HSE06 predicts that a hafnium-site vacancy (VHf) in monoclinic HfO2 (space group P21/c, no. 14) (charge +1, spin 1/2, about C1 symmetry, nucleus: Hf with 7 O at 2.04 to 2.22 Å, 2.22 Å from the atom with the most spin) (remark: a lower, rearranged state exists; the state is in doubt) has a Voronoi spin population of the atom of -0.006 electrons, a p-projected spin magnetization within the atom's PAW sphere of -0.001 electrons and an atomic d spin population ρd (PAW sphere) of -0.006 electrons.
RPBE gives Ru (space group P63/mmc, no. 194) (under uniaxial tension along [10-11], all other stress components relaxed) (remark: the same calculation in r2SCAN missed its lab check) an ideal tensile strength (first maximum of the true stress) of 26.1 GPa.
r2SCAN ΔSCF on r2SCAN+rVV10 geometries gives a C atom (in C4H8O; bonded to 3 H and C) of reacted butanal (inserted into a surface Si-N bond) on a-Si3N4 with 4.3 NH2 sites and 4.3 NH sites per nm² of surface (adsorbate coverage of 0.86 per nm²) (remark: its lab check passed, but had no case like this; one small patch, and a learned potential made the glass; the surface is metastable, as it has a lower form; other products may be lower) a C 1s core-electron binding energy (CEBE) from the adsorbate-free substrate's vacuum level on a scale anchored to one measured line of 289.56 eV.
r2SCAN+rVV10 predicts that a free-standing (011) film of 8 cation layers cut from polar orthorhombic (Pca21) ZrO2 (polar axis c, with 1 × (3 O replaced by 2 N) on each face per 38 Å² cell) (remark: not checked against measurements; it may have no barrier to the lower form; only metastable) has an average cation Bader charge in cation layer 1 (counted from the positive polar surface) of 2.45 e, an average cation Bader charge in cation layer 2 (counted from the positive polar surface) of 2.59 e, an average cation Bader charge in cation layer 3 (counted from the positive polar surface) of 2.65 e, an average cation Bader charge in cation layer 4 (counted from the positive polar surface) of 2.68 e, an average cation Bader charge in cation layer 5 (counted from the positive polar surface) of 2.68 e and an average cation Bader charge in cation layer 6 (counted from the positive polar surface) of 2.62 e.
r2SCAN with spin–orbit coupling gives TiOsSi (space group Ima2, no. 46) (geometry optimized at the r²SCAN level, axis convention c < a < b) a Sharvin conductance per unit area through the (111) plane of 0.212 ×10¹⁵ S/m².
r2SCAN ΔSCF gives a vacancy of F in CaF2 (space group Fm-3m) (charge +1, atom: F with 4 Ca at 2.30 to 2.50 Å, 2.5 Å from the defect) (remark: such values missed their lab check, which had only other elements) a F 1s core-level shift relative to the perfect crystal of 0.67 eV, an initial-state F 1s binding-energy shift with respect to the pristine crystal of 0.70 eV and a final-state term of the F 1s CLS (referenced to the defect-free bulk) of -0.03 eV.
r2SCAN-D4//ωB97X-D3(BJ) predicts that the reaction TiCl3I(g) + e⁻ → TiCl2I⁺(g) + Cl(g) + 2e⁻ (remark: not checked against measurements) has a thermochemical threshold at 0 K of 12.56 eV.
RPBE//r2SCAN+rVV10 predicts that the reaction H2(g) + Cl* → H* + HCl(g) (exchange with a surface group; the two bonds swap partners) at a surface Ge atom on Cl-covered Ge(110) (1.36 nm² cell) (remark: not checked against measurements; includes the strain of a crowded layer) has a ΔE_ads before reaction (negative if bound) of -0.03 eV, a reaction energy ΔE, separated reactants → separated products of -0.25 eV, a reaction energy from separated reactants to adsorbed products, before desorption of -0.18 eV and an energy needed to release the adsorbed product into the gas phase of -0.07 eV.
r2SCAN predicts that a Ge dangling bond (backed by three Si) near the interface of SiO2 on relaxed Si0.75Ge0.25(001) (0.5 Å into the Si0.75Ge0.25 from interface 2, total charge 0, reaction: Ge• + H2 → Ge-H + H) (remark: one path at one site in one model; the released atom ends up bonded, not free; the reactants have a lower arrangement; only H's modes are counted, with one too many at the saddle; the same calculation in HSE06 missed its lab check) has a ΔZPE of the forward barrier for H of -0.084 eV, a zero-point energy contribution to the forward reaction barrier for deuterium of -0.059 eV, a ZPE correction to the reverse activation energy (H) of -0.100 eV, a zero-point vibrational energy correction to the reverse activation barrier, deuterium isotope of -0.071 eV, a zero-point energy correction to the reaction energy, with hydrogen of 0.016 eV and a ZPE correction to the reaction energy (D) of 0.012 eV.
ωB97M-V//ωB97X-D3(BJ) predicts that the gas-phase ion-pair formation e⁻ + SiMe2(OtBu) → SiMe(OtBu)⁺ + CH3⁻ + e⁻ (remark: not checked against measurements) has a thermochemical threshold at 0 K of 9.64 eV.
DD-RSH-CAM predicts that gallium at the titanium position (GaTi) in rutile TiO2 (remark: this method missed its lab check) has a maximum stable charge state of 1 e and a lowest stable charge state of -1 e.
RPBE//r2SCAN+rVV10 predicts that the reaction Si2H6(g) → Si2H5* + H* (dissociative adsorption; Si2H5 goes to the Si atom and H to the As atom) at the two atoms of one dimer (bare Si and bare As) on clean Si(001)-2x1 (2.36 nm² slab cell) (remark: not checked against measurements) has a ΔE_ads before reaction (negative if bound) of 0.13 eV.